Computed values

| compound | case | theory | d(Ta-O) of the new bond, product [angstrom] |
|---|---|---|---|
| hydroxylated m-ZrO2(001), OH_br density = 7.5 nm⁻² (br = bridging) | reaction O-H* + Ta(NtBu)(NEt2)3 → O-Ta(NtBu)(NEt2)2* + HNEt2 (first ligand exchange), 1.07 nm² cell | r²SCAN+rVV10 | 2.00 |